DFT (r2SCAN) predicts that ZrTe5 (Cmcm) has a formation energy of -0.58 eV/atom.